| Formula | Symmetry | Method | Result |
|---|---|---|---|
| MnBe₃Se₄ | No. 121 | HSE | calculated band gap 3.13 eV |
| TiScO₃ (111) | No. 9 | r²SCAN | surface energy 1.38 J/m2 |
| Ga₆AgY | No. 123 | r²SCAN | shear modulus 19 GPa; Young's modulus 54 GPa |
| Au₄HfSc (112) | No. 123 | r²SCAN | surface energy 1.61 J/m2 |